DFT results

SrAgZn (C2/m, no. 12) / r²SCAN / strontium 4d density of states at the Fermi energy per eV per strontium atom: 0.77 / silver 4d density of states at the Fermi energy per eV per silver atom: 0.032 / zinc 3d density of states at the Fermi energy per eV per zinc atom: 0.005
La2Pt3Al4Sn (P-4m2) / r²SCAN / lanthanum 5d density of states at the Fermi energy per eV per lanthanum atom: 0.96 / lanthanum 4f density of states at the Fermi energy per eV per lanthanum atom: 0.087 / platinum 5d density of states at the Fermi energy per eV per platinum atom: 0.24 / aluminum 3p density of states at the Fermi energy per eV per aluminum atom: 0.48 / tin 5s density of states at the Fermi energy per eV per tin atom: 0.039 / tin 5p density of states at the Fermi energy per eV per tin atom: 0.23
Y3CoAg (P-1) / r²SCAN / yttrium 4d density of states at the Fermi energy per eV per yttrium atom: 0.88 / cobalt 3d density of states at the Fermi energy per eV per cobalt atom: 0.54 / silver 4d density of states at the Fermi energy per eV per silver atom: 0.050
Hf6CuSb2 (P-62m) / r²SCAN / hafnium 5d density of states at the Fermi energy per eV per hafnium atom: 0.84 / copper 3d density of states at the Fermi energy per eV per copper atom: 0.24 / antimony 5s density of states at the Fermi energy per eV per antimony atom: 0.010 / antimony 5p density of states at the Fermi energy per eV per antimony atom: 0.065
Ba2Ag4AuGa3 (P-4m2, no. 115) / r²SCAN / barium 5d density of states at the Fermi energy per eV per barium atom: 0.68 / silver 4d density of states at the Fermi energy per eV per silver atom: 0.073 / gold 5d density of states at the Fermi energy per eV per gold atom: 0.070 / gallium 4s density of states at the Fermi energy per eV per gallium atom: 0.058 / gallium 4p density of states at the Fermi energy per eV per gallium atom: 1.03
RbSrRu2O8 (C2/m) / r²SCAN / strontium 4d density of states at the Fermi energy per eV per strontium atom: 0.083 / ruthenium 4d density of states at the Fermi energy per eV per ruthenium atom: 1.00 / oxygen 2p density of states at the Fermi energy per eV per oxygen atom: 0.37
V6FeIn (Pm-3, no. 200) / r²SCAN / vanadium 3d density of states at the Fermi energy per eV per vanadium atom: 0.72 / iron 3d density of states at the Fermi energy per eV per iron atom: 0.48 / indium 5s density of states at the Fermi energy per eV per indium atom: 0.012 / indium 5p density of states at the Fermi energy per eV per indium atom: 0.083
MnPt5Zn2 (I4/mmm, no. 139) / r²SCAN / manganese 3d density of states at the Fermi energy per eV per manganese atom: 0.18 / platinum 5d density of states at the Fermi energy per eV per platinum atom: 0.68 / zinc 3d density of states at the Fermi energy per eV per zinc atom: 0.017
NbNiRuGa (I-4m2, no. 119) / r²SCAN / niobium 4d density of states at the Fermi energy per eV per niobium atom: 0.27 / nickel 3d density of states at the Fermi energy per eV per nickel atom: 0.25 / ruthenium 4d density of states at the Fermi energy per eV per ruthenium atom: 0.10 / gallium 4s density of states at the Fermi energy per eV per gallium atom: 0.002 / gallium 4p density of states at the Fermi energy per eV per gallium atom: 0.088
La2Pd2Al3 (C2/m, no. 12) / r²SCAN / lanthanum 5d density of states at the Fermi energy per eV per lanthanum atom: 1.03 / lanthanum 4f density of states at the Fermi energy per eV per lanthanum atom: 0.10 / palladium 4d density of states at the Fermi energy per eV per palladium atom: 0.17 / aluminum 3p density of states at the Fermi energy per eV per aluminum atom: 0.44
Bi6AuO12 (R-3, no. 148) / r²SCAN / bismuth 6s density of states at the Fermi energy per eV per bismuth atom: 0.24 / bismuth 6p density of states at the Fermi energy per eV per bismuth atom: 0.071 / gold 5d density of states at the Fermi energy per eV per gold atom: 0.49 / oxygen 2p density of states at the Fermi energy per eV per oxygen atom: 0.53
Pd7AgAs2 (I4/mmm, no. 139) / r²SCAN / palladium 4d density of states at the Fermi energy per eV per palladium atom: 0.33 / silver 4d density of states at the Fermi energy per eV per silver atom: 0.11 / arsenic 4s density of states at the Fermi energy per eV per arsenic atom: 0.064 / arsenic 4p density of states at the Fermi energy per eV per arsenic atom: 0.56
CaNi3P2 (C2/m, no. 12) / r²SCAN / calcium 3d density of states at the Fermi energy per eV per calcium atom: 0.27 / nickel 3d density of states at the Fermi energy per eV per nickel atom: 0.63 / phosphorus 3p density of states at the Fermi energy per eV per phosphorus atom: 0.35
Hf8FeZn2 (C2/m, no. 12) / r²SCAN / hafnium 5d density of states at the Fermi energy per eV per hafnium atom: 0.59 / iron 3d density of states at the Fermi energy per eV per iron atom: 0.51 / zinc 3d density of states at the Fermi energy per eV per zinc atom: 0.015
tetragonal molybdenum monoboride / r²SCAN / molybdenum 4d density of states at the Fermi energy per eV per molybdenum atom: 0.52 / boron 2p density of states at the Fermi energy per eV per boron atom: 0.077
ThRe4Si2 (Pnnm, no. 58) / r²SCAN / thorium 6d density of states at the Fermi energy per eV per thorium atom: 0.21 / thorium 5f density of states at the Fermi energy per eV per thorium atom: 0.17 / rhenium 5d density of states at the Fermi energy per eV per rhenium atom: 0.46 / silicon 3p density of states at the Fermi energy per eV per silicon atom: 0.079
Ba3In2Ga2Ge4 (P-3m1, no. 164) / r²SCAN / barium 5d density of states at the Fermi energy per eV per barium atom: 0.51 / indium 5s density of states at the Fermi energy per eV per indium atom: 0.028 / indium 5p density of states at the Fermi energy per eV per indium atom: 0.041 / gallium 4s density of states at the Fermi energy per eV per gallium atom: 0.066 / gallium 4p density of states at the Fermi energy per eV per gallium atom: 0.43 / germanium 4s density of states at the Fermi energy per eV per germanium atom: 0.025
TaMnGa (Imma) / r²SCAN / tantalum 5d density of states at the Fermi energy per eV per tantalum atom: 0.33 / manganese 3d density of states at the Fermi energy per eV per manganese atom: 0.41 / gallium 4s density of states at the Fermi energy per eV per gallium atom: 0.009 / gallium 4p density of states at the Fermi energy per eV per gallium atom: 0.096
BaMgSi (P4/nmm, no. 129) / r²SCAN / barium 5d density of states at the Fermi energy per eV per barium atom: 0.080 / silicon 3p density of states at the Fermi energy per eV per silicon atom: 0.15
MoMnRh6 (P4/mmm, no. 123) / r²SCAN / molybdenum 4d density of states at the Fermi energy per eV per molybdenum atom: 0.53 / manganese 3d density of states at the Fermi energy per eV per manganese atom: 0.31 / rhodium 4d density of states at the Fermi energy per eV per rhodium atom: 0.64
Zr2PtCu (P2_1/m, no. 11) / r²SCAN / zirconium 4d density of states at the Fermi energy per eV per zirconium atom: 0.97 / platinum 5d density of states at the Fermi energy per eV per platinum atom: 0.14 / copper 3d density of states at the Fermi energy per eV per copper atom: 0.16
Sr4Pd3Pt (Pmm2, no. 25) / r²SCAN / strontium 4d density of states at the Fermi energy per eV per strontium atom: 0.19 / palladium 4d density of states at the Fermi energy per eV per palladium atom: 0.089 / platinum 5d density of states at the Fermi energy per eV per platinum atom: 0.11
Heusler Ni2MnSi / r²SCAN / nickel 3d density of states at the Fermi energy per eV per nickel atom: 0.54 / manganese 3d density of states at the Fermi energy per eV per manganese atom: 0.33 / silicon 3p density of states at the Fermi energy per eV per silicon atom: 0.36
MgMnNi2C (P4/mmm, no. 123) / r²SCAN / manganese 3d density of states at the Fermi energy per eV per manganese atom: 0.34 / nickel 3d density of states at the Fermi energy per eV per nickel atom: 0.38 / carbon 2p density of states at the Fermi energy per eV per carbon atom: 0.22